[LDA] Cu2SnBr6 (space group R-3), sheet, 1 layer: calculated smallest direct gap = 0.528 eV
[r2SCAN] HfZrTi2O8 (space group P2): hole mass (harmonic mean over directions) = 1.771 m_e
[PBEsol] K3O4Pt2 (space group Cmcm, No. 63), neutral missing Pt atom (v_Pt) (site 2 of 2), 36-atom cell, from the pure elements: formation energy = 1.88 eV
[HSE12s] TaNbVW, (110) film, about 11 Å thick, with Hf for the outermost Nb: calculated band gap = 0.00 eV
[HSE06] potassium hexabromoosmate (K2OsBr6) (space group C2/m, No. 12), (001)-oriented surface, 11.9 Å film: surface energy = 0.05 J/m²
[HSE12+SOC] (11-20)-oriented Ge5S2Se2Te surface (space group R3m, No. 160), 3.9 Å film: ionization potential = 5.39 eV
[PBEsol] (100)-oriented Pd5SiZn2 surface (space group Pbam, No. 55), 5.4 Å film: work function = 4.48 eV
[r²SCAN+rVV10] Br4CoRh3Te4 (space group R3m, No. 160) (remark: doubtful: two programs disagree under rVV10): mean electron effective mass = 0.60 electron masses
[HSE06] CsAlSe2 (space group C2/c), (001) surface, 11.1 Å film: electron affinity = 2.23 eV
[HSE06] tribarium silicate (Ba3SiO5) (space group I4/mcm, No. 140), substitutional Rh impurity at the Si site (Rh_Si), 1 in 4 (remark: doubtful: it includes the strain energy of another functional's geometry): substitution energy = 9.18 eV
[PET-MAD-S 1.6 (machine-learned potential)] (110)-oriented LaTe3Zr surface (space group C2/m, No. 12), 7.8 Å film: surface energy = 0.49 J/m²
[r2SCAN] HfRhAs (space group P-62m), (10-10) surface, 22.9 Å film: mean distance to the nearest neighbour = 2.574 Å, distance between the film's outermost nuclei = 21.69 Å, shortest distance between two atoms = 2.455 Å
[v2-sregTM] AgAl3Ba2Zn4 (space group P-4m2, No. 115), neutral Ag self-interstitial (Ag_i), 40-atom cell: density of states within about 0.4 eV of the Fermi level = 0.479 states/eV per atom
[BLYP+D3] (10-10)-oriented LaLi2NaP2 surface (space group P-3m1, No. 164), 11.1 Å film (remark: doubtful: it includes the strain energy of another functional's geometry): surface energy = 1.51 J/m²
[N12-SX] NaO (space group Cmce), (110) surface, 10.7 Å film: calculated smallest direct gap = 3.107 eV
[HSE06] SrS3 (space group Aea2), (010) surface, 12.1 Å film: calculated band gap = 2.25 eV
[HSE06] (101)-oriented Hf3Zn2 surface (space group P4/mmm, No. 123), 9.5 Å film: density of states within about 0.2 eV of the Fermi level = 0.600 states/eV per atom
[SevenNet-l3i5 (machine-learned potential)] AgGaO8Se2 (space group C2/m, No. 12): volume = 14.7 Å³ per atom
[r²SCAN+SOC] AlPd3Zn2Zr3 (space group Amm2, No. 38): density of states within about 0.4 eV of the Fermi level = 0.610 states/eV per atom
[HSE12s] Ga6N3P2As (space group Pm), neutral Ga vacancy (site 4 of 6), 24-atom cell: density of states within about 0.4 eV of the Fermi level = 0.107 states/eV per atom
[SCAN+rVV10] tistarite (titanium(III) oxide): density of states within about 0.4 eV of the Fermi level = 0.524 states/eV per atom
[mTASK] Al4Ta2Zr (space group I4/mmm, No. 139): calculated band gap = 0.00 eV
[HSE06] wolframite-type ScTaO4 (space group P2/c), Y substituting for Sc, 1 in 4 (remark: doubtful: it includes the strain energy of another functional's geometry): substitution energy = -0.12 eV
[r²SCAN+D3(BJ)-ATM] (010)-oriented N2OZr2 surface (space group C2/m, No. 12), 6.4 Å film: surface energy = 1.46 J/m²